DFT results

We ran r2SCAN+rVV10 on MoCl5 adsorbed on a full inhibitor layer of 1-hexene (bound by BuCHCH2 → C6H11* + ½ H2; 3.4 per nm²), less one molecule per cell, on bare (110) face of tungsten (1.48 nm² of surface per supercell) and found that its minimum Cl(molecule)–W(surface) distance is 2.48 Å, its minimum Mo(molecule)–W(surface) distance is 2.81 Å, its vertical distance of the precursor's Mo above the undisturbed layer's highest heavy atom is -3.0 Å and its adsorbate net charge from Bader analysis is -1.83 e. We ran r2SCAN+rVV10 on HfCl4 adsorbed on bare WC(0001), ending in W (0.88 nm² of surface per supercell) (remark: a lower, reacted state exists; the adsorbed molecule has a nearly broken bond) and found that its minimum Cl(molecule)–W(surface) distance is 2.56 Å, its largest relative Hf–Cl bond length change (elongation) in the adsorbed molecule is 22 % and its adsorbate net charge from Bader analysis is -0.70 e.